First-principles data

[MACE-MPA-0 (machine-learned potential)] MgO (Fm-3m, #225), neutral point defect v_O, 32-atom supercell, Mg-rich conditions: ΔEf = 1.86 eV
[DFT (PBE)] BeNi (P4/mmm, #123), neutral point defect H_i, biaxially strained by -0.8% in the (001) plane, supercell of 32 atoms, beryllium-rich (remark: doubtful: it includes the strain energy of another functional's geometry): ΔEf = 0.85 eV
[PET-OMAD-S (machine-learned potential)] SnSi5C6 (Cm, #8), neutral point defect v_C (site 3 of 6), relative to the pure elements, supercell of 36 atoms: ΔEf = 3.00 eV
[PBE+D3(BJ)] WMoS3Te (P3m1, #156), neutral point defect Te_Mo, relative to the pure elements, supercell of 24 atoms: ΔEf = 4.56 eV
[DFT (PBEsol)] omega-WB2, neutral point defect v_B (site 2 of 3), 48-atom supercell, B-rich conditions (remark: doubtful): ΔEf = -0.43 eV
[DFT (PBEsol)] SiO2 (P6322, #182), neutral point defect Li_i, 36-atom supercell, Si-rich conditions (remark: doubtful: it includes the strain energy of another functional's geometry): ΔEf = 1.68 eV
[PBE+D3(BJ)] ordered Ge1.5Si1.5N4 (Pm, #6), neutral point defect v_N (site 5 of 8), relative to the pure elements, supercell of 28 atoms (remark: doubtful: it includes the strain energy of another functional's geometry): ΔEf = 5.35 eV
[PBE+D3(BJ)] CdAs2O6 (P-31m), neutral O interstitial, 27-atom cell, from the pure elements (remark: doubtful: it includes the strain energy of another functional's geometry): ΔEf = 2.46 eV
[DFT-LDA] WSSe (Cm, #8), neutral point defect S_Se (site 1 of 4), relative to the pure elements, supercell of 24 atoms (remark: doubtful: it includes the strain energy of another functional's geometry): ΔEf = -0.58 eV
[DFT (PBEsol)] Mg6CdZnO8 (P4/mmm), neutral Mg vacancy (site 3 of 3), 32-atom cell, from the pure elements: ΔEf = 6.50 eV
[DFT (PBEsol)] matlockite PbFCl, neutral point defect H_i, relative to the pure elements, supercell of 24 atoms (remark: doubtful: it includes the strain energy of another functional's geometry): ΔEf = 2.26 eV
[MACE-MPA-0 (machine-learned potential)] CoNiAl2 (P4/mmm, #123), neutral point defect v_Ni, relative to the pure elements, supercell of 32 atoms: ΔEf = 1.21 eV